* Nb<sub>2</sub>HfSi<sub>6</sub> (space group C222): r2SCAN DOS near E<sub>F</sub> (about ±0.2 eV) 0.215 states/eV per atom
* LaZnSbO (space group P4/nmm): SCAN mean atomic volume 21 Å³ per atom
* TiMoS<sub>3</sub>Se (space group P3m1), -1.5% uniaxial strain along [11-20]: PBE+D3(BJ) mean atomic volume 18 Å³ per atom
* PtMoS<sub>4</sub> (space group P2/m), at 0.5 GPa: rev-vdW-DF2 unit cell dimension a 5.192 Å, b 3.399 Å, unit-cell parameter c 6.234 Å, D<sub>calc</sub> 6.330 g cm⁻³, nearest-neighbor distance averaged over all atoms 2.413 Å, shortest bond length from Mo to its first coordination sphere 2.404 Å